Compound & Symmetry & System & Functional & Result \\
\hline
Co4Ni3 & I4/mmm & - & MACE-MPA-0 (machine-learned potential) & lowest optical phonon at the zone centre (negative if imaginary) 98.28 cm⁻¹ \\
PdNiLa$_4$N$_4$ & Cmmm & - & PBEsol+DMFT & largest lasting moment of a d shell in the paramagnet 0.000 μB; largest instantaneous moment of a d shell 0.783 μB; mass enhancement of the quasiparticles 1.010 \\
Pt$_2$ZrSe$_4$Te$_2$ & Cm & - & r2SCAN+D3(BJ) & lattice constant a 19.08 Å; lattice constant b 3.811 Å; lattice constant c 6.029 Å; density 7.974 g/cm³; mean distance to the nearest neighbour 2.584 Å; β of the conventional cell 90.81 ° \\
Hf3Nb3Ge2Si & P-62m & - & r²SCAN & reflectance at 589 nm 59.47 %; refractive index at 589 nm 4.104; refractive index at 193 nm 1.656; extinction coefficient at 193 nm 1.984 \\
C$_2$H$_{18}$CdN$_2$O$_{12}$S$_2$ & P$\bar{1}$ & pressure: 1.5 GPa & HSE06+D3(BJ) & computed smallest direct gap 6.801 eV; hole mass (harmonic mean over directions) 3.445 m_e \\
MoPd8 & I4/mmm & +1.5% biaxial strain in the (001) plane & GGA-PBEsol & volume 14.7 Å³/atom \\
AlFeRuCr & F$\bar{4}$3m & - & LAK & volume 13.2 Å³/atom \\
CsSb & P2$_1$/c & - & GGA-PBEsol & hole mass (harmonic mean over directions) 0.478 m_e \\